Calculated properties

Task: estimate the DD-PBE0 on HSE06 geometries result for the carbon–titanium complex (C_Si–Ti_Si) in 4H-CSi (4H polytype, charge -1, spin 1/2, on the quasi-cubic site of Si and the quasi-cubic site of Si, about C1 symmetry, nucleus: Si with 4 C at 1.84 to 1.90 Å, 3.17 Å from the atom with the most spin) (remark: the isotropic part lacks core polarization).
Answer: Fermi-contact hyperfine coupling a for silicon-29 -30.2 MHz and b(²⁹Si) (A∥ = a + 2b) -1.25 MHz

Task: estimate the PBEsol on HSE06 geometries result for the nitrogen–selenium complex (N_Si–Se_Si) in Si (charge 0, spin 1/2, about C3v symmetry, nucleus: Si with 4 Si at 2.36 Å, 5.88 Å from the atom with the most spin, mean of 6 alike) (remark: the cell is far too small for this state; sensitive to the k-mesh; the isotropic part lacks core polarization).
Answer: Fermi-contact hyperfine coupling a for silicon-29 -14.5 MHz and b(²⁹Si) (A∥ = a + 2b) -0.32 MHz

Task: estimate the r2SCAN on HSE06 geometries result for the oxygen–silicon complex (O_N–Si_N) in beta-N4Si3 (charge -1, spin 1/2, on the N site with 3 Si at a mean 1.74 Å and the N site with 3 Si at a mean 1.74 Å, about C1 symmetry, nucleus: Si with 1 O at 1.66 Å, 2 N at 1.73 to 1.75 Å and 1 Si at 2.17 Å, 3.22 Å from the atom with the most spin) (remark: the isotropic part lacks core polarization).
Answer: Fermi-contact hyperfine coupling a for silicon-29 -35.5 MHz and b(²⁹Si) (A∥ = a + 2b) -3.94 MHz